{"formula": "Zr₂Pt₂GaSb", "sg": "I4̄2d", "xc": "r2SCAN shifted to the HSE06 gap", "calculated offset of the absorption onset above the band gap [eV]": 0.25, "direct-transition absorption onset at α = 10 × 10⁴ cm⁻¹ [eV]": 2.14, "direct optical absorption coefficient α at λ = 589 nm [per μm]": 8.6, "η_max of an ideal 0.5 μm thick solar cell (direct transitions only) [%]": 24.1}
{"formula": "Fr₃Sn₂Br₇", "sg": "I4/mmm", "xc": "r2SCAN+rVV10 shifted to the HSE06 gap", "calculated offset of the absorption onset above the band gap [eV]": 0.00, "direct-transition absorption onset at α = 10 × 10⁴ cm⁻¹ [eV]": 2.07, "direct optical absorption coefficient α at λ = 589 nm [per μm]": 11, "η_max of an ideal 0.5 μm thick solar cell (direct transitions only) [%]": 33.2}
{"formula": "PbTcI₆", "sg": "C2/m", "xc": "r2SCAN+rVV10 shifted to the HSE06 gap", "calculated offset of the absorption onset above the band gap [eV]": 0.14, "direct-transition absorption onset at α = 10 × 10⁴ cm⁻¹ [eV]": 1.81, "direct optical absorption coefficient α at λ = 589 nm [per μm]": 12, "η_max of an ideal 0.5 μm thick solar cell (direct transitions only) [%]": 26.7}
{"formula": "CdPt₃O₆", "sg": "Cmmm", "xc": "r2SCAN shifted to the HSE06 gap", "calculated offset of the absorption onset above the band gap [eV]": 0.15, "direct-transition absorption onset at α = 10 × 10⁴ cm⁻¹ [eV]": 1.70, "η_max of an ideal 0.5 μm thick solar cell (direct transitions only) [%]": 29.4}